Calculated properties

HfZrSn2S8 (#156), (0001)-plane biaxial strain: +0.8% | PBE+D3(BJ) | hole effective mass (harmonic mean over directions): 0.820 m₀
NaSbSeTe, ultrathin sheet | RPBE | CBM depth below vacuum: 4.2 eV
HgCd2Zn2S5 (#160), (0001)-plane biaxial strain: +1% | PBE | a-axis length: 4.094 Å | c: 49.84 Å | mass per unit volume: 4.934 g/cm3 | mean nearest-neighbor separation: 2.452 Å | shortest Cd–X distance (X in the first shell): 2.542 Å | longest Cd–X distance (X = first-shell neighbor): 2.561 Å
Mn3AsC (Pm-3m) | MACE-MPA-0 (machine-learned potential) (remark: not the ground state) | ΔEf: 0.0 eV/atom
TiCrC2 (R-3m) | PBEsol (remark: without LO-TO splitting) | maximum zone-center phonon frequency (no LO-TO splitting): 734 cm⁻¹
SnSi5Ge6 (#156), (0001)-plane biaxial strain: -1.5% | GFN1-xTB (tight binding) | strain energy per atom: 5.200 meV atom⁻¹ | average in-plane stress (tensile positive): -2.348 GPa
La3Si2N3O4 (#71), (001)-plane biaxial strain: +0.75% | PBE | atomic volume: 12 Å3/atom
CoPdNi (#156) | optB88-vdW | electronic DOS in a window of about ±0.2 eV centered on the Fermi energy: 1.202 states/eV per atom | ⟨vF⟩: 3.048 10⁵ m/s | spin polarization around the Fermi energy: -72.46 % | largest local magnetic moment (spin contribution): 1.777 μB